DFT results

Crystal, Symmetry, Method, Result
CsHg5Cl11, C2/m, r²SCAN+rVV10, ρ 5.38 g/cm3; E_hull (compound itself excluded from the hull) -6 meV atom⁻¹; cohesive energy E_c 2.16 eV per atom
HLi4N, R-3m, r2SCAN, ρ 1.13 g/cm3